Simulation summary

## Sr$_2$TiNbO$_6$ (P4/mmm, no. 123), +0.5% isotropic strain within the (001) plane
WC results
N(E) within ~0.2 eV of E$_F$: 0.190 states/eV per atom